At the HSE level, Ca2PtP (010) [#38] (6.4 Å thick film) shows a vacuum work function of 3.51 eV.